{"compound": "ordered MgS0.5Te0.5", "space_group": "I-42d, no. 122", "method": "TM", "remark": "doubtful: it includes the strain energy of another functional's geometry", "formation enthalpy [eV/atom]": -1.1}
{"compound": "LaOAt", "space_group": "P4/nmm", "system": "sheet, 1 layer", "method": "LAK", "ionization potential (IP) [eV]": 6.1}
{"compound": "Mg6RhAg", "space_group": "I4/mmm, no. 139", "system": "neutral Rh vacancy (V_Rh), 72-atom cell", "method": "HSE", "density of states N(E) averaged over approximately EF ± 0.4 eV [states/eV per atom]": 0.296}
{"compound": "Cu2ZnGeS3Te", "space_group": "Cm", "method": "HSE", "calculated widest band gap in the vicinity of the Fermi level [eV]": 1.214, "calculated occupied-unoccupied gap [eV]": 1.214}
{"compound": "AgRa2ReS5O", "space_group": "I4mm, no. 107", "method": "SCAN", "density of states N(E) averaged over approximately EF ± 0.4 eV [states/eV per atom]": 0.619}
{"compound": "MnCoPtAl(110)", "space_group": "F-43m, no. 216", "system": "8.4 Å film", "method": "SevenNet-0 (machine-learned potential)", "specific surface energy [J m⁻²]": 1.5}
{"compound": "Sr2Pt3GaSi4", "space_group": "P-4m2, no. 115", "system": "neutral Ga-on-Si antisite defect (Ga_Si) (site 2 of 3), 30-atom cell", "method": "TM", "density of states N(E) averaged over approximately EF ± 0.4 eV [states/eV per atom]": 0.388}
{"compound": "CaPdF4", "space_group": "I4/mcm", "method": "r²SCAN", "unit-cell edge length a [Å]": 5.529, "lattice parameter c [Å]": 10.53, "experiment": "a = 5.521, c = 10.57 Å (KBrF4 type)"}
{"compound": "SrPtCuAl5", "space_group": "Imm2, no. 44", "method": "vdW-DF3-opt1", "density of states N(E) averaged over approximately EF ± 0.4 eV [states/eV per atom]": 0.284}
{"compound": "Al4CO4", "space_group": "Cmc21, no. 36", "system": "Nb at the Al position (Nb_Al) (site 3 of 3), 4.17% Nb", "method": "HSE", "unit-cell edge length a [Å]": 5.781, "unit cell dimension b [Å]": 8.546, "lattice parameter c [Å]": 9.156, "mean distance between the dopant and its 4 nearest neighbours [Å]": 2.055, "relative change in mean atomic volume [%]": 1.419}
{"compound": "Ti3Pt2NiAl3", "space_group": "P-62m, no. 189", "method": "PET-OMat-S (machine-learned potential)", "elastic stiffness c44 [GPa]": 96.80, "ω_max(Γ) of the simulation cell [1/cm]": 329.9, "Hill-averaged Poisson ratio": 0.316, "polycrystalline longitudinal sound velocity [km/s]": 5.309, "transverse elastic wave velocity in the polycrystal [km/s]": 2.752, "ΘD (elastic) [K]": 369.1}
{"compound": "CaInB2O6", "space_group": "R-3, no. 148", "system": "Si at the B position (Si_B), 1 in 8", "method": "r2SCAN+SOC", "energy of substitution [eV]": -1.8}
{"compound": "SrIrIn2", "space_group": "Cmcm", "method": "MACE-MPA-0 (machine-learned potential)", "mean atomic volume [A^3/atom]": 25}
{"compound": "Cd3SeTe2", "space_group": "Cc", "method": "SOGGA", "remark": "doubtful: it includes the strain energy of another functional's geometry", "formation enthalpy [eV/atom]": -0.4}
{"compound": "Cr3Si", "space_group": "Pm-3n, no. 223", "system": "Pd at the Si position (Pd_Si), 1 in 8", "method": "OFR2", "density of states N(E) averaged over approximately EF ± 0.4 eV [states/eV per atom]": 0.702}
{"compound": "Hf2Zn", "space_group": "I4/mmm, no. 139", "method": "r2SCAN+SOC", "density of states N(E) averaged over approximately EF ± 0.4 eV [states/eV per atom]": 0.636}
{"compound": "ScZrSnC", "space_group": "P63mc, no. 186", "method": "PET-OMat-S (machine-learned potential)", "mean atomic volume [A^3/atom]": 18}
{"compound": "PuSb(001)", "space_group": "Fm-3m, no. 225", "system": "12.3 Å film", "method": "GGA-PBEsol", "average nearest-neighbour interatomic distance [Å]": 3.058, "film thickness (nucleus to nucleus) [Å]": 9.503, "smallest interatomic separation [Å]": 3.035}
{"compound": "RbK2Bi(11-20)", "space_group": "P-6m2, no. 187", "system": "6.2 Å film", "method": "r2SCAN+D4", "ionization potential (IP) [eV]": 2.0}
{"compound": "Ir5Rh4(001)", "space_group": "Immm, no. 71", "system": "11.4 Å film", "method": "r²SCAN", "density of states N(E) averaged over approximately EF ± 0.2 eV [states/eV per atom]": 1.142}
{"compound": "O1-NiO2", "system": "Zn at the Ni position (Zn_Ni), 16.7% Zn", "method": "r2SCAN+rVV10", "total magnetic moment per cell [μB]": 2, "largest local magnetic moment (spin contribution) [μB]": 0.273}
{"compound": "CeCo2Ge2", "space_group": "I4/mmm", "system": "(100) surface, 8.0 Å film", "method": "GGA-PBEsol", "specific surface energy [J m⁻²]": 1.7}
{"compound": "Pt3Cu2(10-11)", "space_group": "R-3m, no. 166", "system": "9.4 Å film", "method": "HSE", "density of states N(E) averaged over approximately EF ± 0.2 eV [states/eV per atom]": 0.599}
{"compound": "MnIn2GeO6", "space_group": "R3, no. 146", "system": "Ga at the Mn position (Ga_Mn), 1 in 4", "method": "LDA", "remark": "doubtful: it includes the strain energy of another functional's geometry", "energy of substitution [eV]": 0.0}